First-principles data

| crystal | space group | case | theory | remark | formation enthalpy [eV per atom] | lab value |
|---|---|---|---|---|---|---|
| PtGe2SSe2 | P3m1 | - | SOGGA11 | - | -0.11 | - |
| WTiCs2N4 | I-4 | - | DFT-HSE06 | - | -0.83 | - |
| L12 AlNi3 | - | - | DFT-HSE06 | - | -0.47 | formation enthalpy = -153.1 kJ/mol |
| NbSiC2 | Pmc21 | - | MS1 | doubtful: it includes the strain energy of another functional's geometry | 0.14 | - |
| TiAl7 | Fm-3m | - | DFT-r2SCAN | - | -0.15 | - |
| Co4NbTa | P-3m1 | P-3m1 order with 62% unlike pairs | DFT-PBEsol | - | -0.23 | - |
| BiSc2Y2S3 | Cmmm | - | PET-MAD-S 1.6 (machine-learned potential) | - | -1.83 | - |
| ScPtCuAl | F-43m | - | PET-OMat-S (machine-learned potential) | - | -0.80 | - |
| Al4Ni2PtCo | P4mm | - | SevenNet-0 (machine-learned potential) | - | -0.74 | - |
| BaSr2ZnSb2O | I4mm | - | SCAN | doubtful: it includes the strain energy of another functional's geometry | -1.22 | - |
| Ba2SrIn2As4 | C2/m | - | PET-OMat-S (machine-learned potential) | - | -0.83 | - |
| Co4FeTi | F-43m | - | MACE-MPA-0 (machine-learned potential) | - | -0.12 | - |